First-principles data

Q: What does rVV10 give for a neutral W vacancy (next to 3 Se and 3 Te) in W3MoSe5Te3 [P1] (24-atom cell, from the pure elements) (remark: doubtful: it relaxed to a cell whose proportions differ from the given one's by over 8%)?
A: The defect formation enthalpy ΔHf is 2.6 eV.

Q: What does LDA give for the (110) surface of IrRh2Pt [P4/mmm] (7.6 Å film)?
A: The work function φ is 5.5 eV.

Task: estimate the HSE06+D3(BJ) result for a 2D form of Hf2S6V [R-3] (thickness 1 layer) (remark: doubtful).
Answer: CBM depth below vacuum 5.9 eV

Task: estimate the r2SCAN result for a (1 0 0) slab of AlAu2Ba6 [Fmmm] (5.7 Å thick film).
Answer: theoretical energy band gap 0.0 eV

Q: What does HISS give for Sn2Se3 [R-3m]?
A: The theoretical energy band gap is 0.0 eV.

Task: estimate the r2SCAN result for a (11-20) slab of AuLaO [R-3m] (10.1 Å thick film).
Answer: theoretical smallest valence-to-conduction band gap at the same k-point 1.241 eV

Q: What does vdW-DF-cx give for a (1 1 0) slab of Au4PtSc5 [P4/mmm] (4.7 Å thick film) (remark: doubtful: it includes the strain energy of another functional's geometry)?
A: The surface energy γ is 1.6 J m⁻².

Task: estimate the HSE12 result for the (100) surface of AuSbS2 [P-1] (10.7 Å film) (remark: doubtful: it includes the strain energy of another functional's geometry).
Answer: surface energy γ 0.1 J m⁻²

Task: estimate the r2SCAN result for SSe3TeZn5 [P1].
Answer: theoretical largest spacing between adjacent energy levels near the Fermi level 1.498 eV and theoretical E_LUMO − E_HOMO 1.498 eV

Task: estimate the r2SCAN result for As_{P} (next to 3 Pd) in La2P2PdPt [P-6m2] (1 out of 8).
Answer: a 4.262 angstrom, c lattice constant 8.140 angstrom, average nearest-neighbor distance at the 3-coordinate dopant site 2.536 angstrom and lattice volume change on a per-atom basis 0.779 %

Q: What does r2SCAN+D3(BJ)+SOC give for a 2D form of Br4MnPb [P2/m] (thickness 1 layer)?
A: The magnetization M is 0.8 Bohr magnetons per atom.

Task: estimate the PBEsol result for a (1 0 0) slab of CaNi2P4 [Fddd] (3.8 Å thick film).
Answer: work function φ 4.4 eV

Q: What does HSE06 give for InGa6AlN8 [F-43m]?
A: The theoretical largest spacing between adjacent energy levels near the Fermi level is 2.685 eV and the theoretical E_LUMO − E_HOMO is 2.685 eV.

Q: What does PET-OMAD-S (machine-learned potential) give for the (100) surface of Cd3Zn2S2Te3 [Imm2] (6.4 Å film)?
A: The surface energy γ is 0.3 J m⁻².

Task: estimate the HSE06 result for a neutral Y-on-Pd antisite in YPd4Zn8 [C2/m] (26-atom cell, from the pure elements) (remark: doubtful: it includes the strain energy of another functional's geometry).
Answer: defect formation enthalpy ΔHf 2.4 eV

Task: estimate the HSE06 result for a neutral Se vacancy (next to 3 In and 1 Mg) in MgIn5Se8 [I-4m2] (28-atom cell).
Answer: near-Fermi-level density of states (DOS, window half-width ≈ 0.4 eV) 0.165 states/eV per atom

Task: estimate the PBEsol+D3(BJ) result for Cd4ZnS5 [I-4].
Answer: theoretical energy band gap 1.1 eV

Task: estimate the PET-OMat-S (machine-learned potential) result for FePtTa4 [P4/mcc].
Answer: K0 218 GPa

Q: What does PBEsol give for N2Ti3V [Imma]?
A: The ΔHf is -1.4 eV atom⁻¹.

Q: What does PBEsol give for a vanadium-on-titanium substitution in Mg2O6TiZr [P4mm] (1 out of 4)?
A: The total magnetic moment per cell is 1 μB and the maximum local spin moment is 0.691 μB.

Q: What does N12 give for P3PdSi2 [Imm2]?
A: The near-Fermi-level density of states (DOS, window half-width ≈ 0.4 eV) is 0.160 states/eV per atom.

Task: estimate the r2SCAN result for Te substituting for S in Cs4SSe [R-3m] (1 in 4).
Answer: energy of substitution 0.1 eV

Task: estimate the PBEsol+DMFT result for S_{Tl}^0 in Fe2S2Tl [I4/mmm] (25 atoms per supercell).
Answer: maximum long-time d-shell magnetic moment in the paramagnetic phase 0.212 μB and max. d-shell μ_inst 1.816 μB

Q: What does PBEsol give for AgPtY2 [P4/mmm]?
A: The V/N is 22 Å3/atom.